In the lab, NiCl2 (R-3m) shows a band gap of 4.7 eV. HSE06 gives CdCl2-type NiCl2 a calculated bandgap of 4.22 eV.
a test of r2SCAN's magnetic order (no splitting calculated) gives SrCuFeF7 [C2/c, monoclinic] a mean AM spin splitting at the HSE06 level of 0.000 eV.
r2SCAN predicts that LaAu2ZnGe [I4mm, tetragonal] has a bulk elastic modulus of 99 GPa.
r2SCAN gives Y3Sc2Al3O12 garnet a formation energy from the elements of -3.71 eV atom⁻¹.
r2SCAN gives Sr2ScVO6 [I4/m, tetragonal] an average volume per atom of 12.2 Å³ per atom.
r2SCAN linear response, mean field predicts that SrCrO2 [P4/mmm] (transition: Néel) has a molecular-field Néel point from a linear-response calculation of 886 K.
r2SCAN+U predicts that Na2NiFe2O5 [R3m, rhombohedral] (remark: the magnetic order is undecided) has a site magnetic moment (max.) of 4.02 μ_B, a saturation magnetisation μ_0M_s of 0.22 T and a magnetic energy difference ΔE = E_other − EFM (lowest-energy other order) of -26 meV per magnetic atom.
PBEsol+DMFT at 600 K gives Tl2MnI4 [Cmmm, orthorhombic] a magnetic-ion contribution to the states at the poorer edge of that gap of 0.0 %.
r2SCAN predicts that KAg2ZrF8 [P-1, triclinic] (remark: the magnetic order is undecided) has a site magnetic moment (max.) of 0.37 μ_B, a saturation magnetisation μ_0M_s of 0.06 T, a Fermi-level spin polarization magnitude of 100 % and a magnetic energy difference ΔE = E_other − EFM (lowest-energy other order) of -0.3 meV per magnetic atom.
r2SCAN+rVV10 gives K2Pb2TeSe2 [Fdd2, orthorhombic] a density ρ of 5.74 g/cc and an atomisation energy per atom of 3.20 eV atom⁻¹.
r2SCAN+rVV10 gives Cs2TlBi [Fm-3m, cubic] a magnetic moment of 0.00 μB/atom.
r2SCAN predicts that TiNbCo2 [Fm-3m, cubic] has a density ρ of 7.68 g/cc, an atomisation energy per atom of 5.39 eV atom⁻¹ and an electronic DOS g(EF) of 0.914 per eV per atom.
r2SCAN+rVV10 predicts that Cu3O4 [C2/m] has a magnetic moment of 0.00 μB/atom.
HSE06 gives Na2LiBO3 [P21/m] a calculated lowest direct bandgap of 5.50 eV.
r2SCAN+U+rVV10 predicts that K3Mn2CrO6 [C2/m, monoclinic] has an average volume per atom of 12.3 Å³ per atom.
r2SCAN+U gives Mn2ScMoO6 [R3, rhombohedral] a site magnetic moment (max.) of 4.14 μ_B, a saturation magnetisation μ_0M_s of 0.10 T and a magnetic energy difference ΔE = E_other − EFM (lowest-energy other order) of -13.5 meV per magnetic atom.
r2SCAN predicts that La2NiGaI [P-6m2] has a calculated bandgap of 0.27 eV.
PBE predicts that La3Rh2Te2 [R-3m] has a calculated bandgap of 0.00 eV.
r2SCAN predicts that Sc2CdAl [Fm-3m, cubic] has a modulus of rigidity of 43 GPa and a tensile modulus of 109 GPa.
r2SCAN gives ZrIrH [Cmcm] a magnetic moment of 0.00 μB/atom.
r2SCAN+U gives V(OH)Br [I4_1md, tetragonal] a formation energy from the elements of -1.38 eV atom⁻¹.
r2SCAN+rVV10 predicts that RbYMg2S4 [R-3m] has an average volume per atom of 24.9 Å³ per atom.
r2SCAN+U fit to orders, Monte Carlo gives KMo2F7 [Fm-3m] (transition: Néel) a T_N (fit to magnetic configurations) of 264 K.
r2SCAN predicts that Li3La3HgTl2 [P-62m, hexagonal] has an average volume per atom of 27.6 Å³ per atom.